DFT results

| crystal | system | theory | force pulling the H back (at 2.03 fs) [eV/Å] | force pulling the H back (at 4.58 fs) [eV/Å] | force pulling the H back (at 8.29 fs) [eV/Å] | force pulling the H back (at 13.4 fs) [eV/Å] |
|---|---|---|---|---|---|---|
| Si(110), with one H on each top Si atom, then modified (added HCl: 2.4 per nm²) | recoil ejection of H from the surface, kick along the outward normal to the H atom, which has 1 H-Si bond to the surface and is outermost, 1.25 nm² cell at 0 K, one trajectory after a recoil of 4.033 eV | r2SCAN molecular dynamics | 2.93 | 2.65 | 0.99 | 0.44 |